{"compound": "rhombohedral Ti3NbCu2Al6", "space_group": "R3m, no. 160", "method": "HSE06", "heat of formation [eV atom⁻¹]": -0.41}
{"compound": "tetragonal VAl2F4", "space_group": "I4/mmm, no. 139", "method": "r2SCAN", "heat of formation [eV atom⁻¹]": -2.41}
{"compound": "orthorhombic Ta3MoSnP3", "space_group": "Amm2, no. 38", "method": "PBEsol", "heat of formation [eV atom⁻¹]": -0.57}
{"compound": "Cd2Zn3S3Se2", "space_group": "R3m", "method": "r2SCAN+rVV10+SOC", "heat of formation [eV atom⁻¹]": -0.83}
{"compound": "cubic HfZr3C", "space_group": "Pm-3m, no. 221", "method": "TM", "heat of formation [eV atom⁻¹]": -0.29}
{"compound": "tetragonal Ag2CaSiTe4", "space_group": "I-42m, no. 121", "method": "r2SCAN+SOC", "remark": "doubtful: it includes the strain energy of another functional's geometry", "heat of formation [eV atom⁻¹]": -0.49}
{"compound": "CsRb2Na3Bi2", "space_group": "R-3m", "method": "PBEsol+D3", "remark": "doubtful: it includes the strain energy of another functional's geometry", "heat of formation [eV atom⁻¹]": -0.34}
{"compound": "orthorhombic ordered Cd0.2Hg0.8S0.4Se0.6", "space_group": "Imm2, no. 44", "method": "HSE06", "heat of formation [eV atom⁻¹]": -0.37}
{"compound": "Pd3PtSi8", "space_group": "Pm-3m", "method": "SevenNet-0 (machine-learned potential)", "heat of formation [eV atom⁻¹]": -0.29}
{"compound": "cubic KNaBaSn", "space_group": "F-43m, no. 216", "method": "HSE06", "remark": "doubtful: it includes the strain energy of another functional's geometry", "heat of formation [eV atom⁻¹]": -0.33}
{"compound": "rhombohedral Ti3N2", "space_group": "R-3c, no. 167", "method": "HSE06", "heat of formation [eV atom⁻¹]": -1.57}
{"compound": "MnAu4", "space_group": "I4/m", "method": "AM05", "remark": "doubtful: it includes the strain energy of another functional's geometry", "heat of formation [eV atom⁻¹]": -0.04}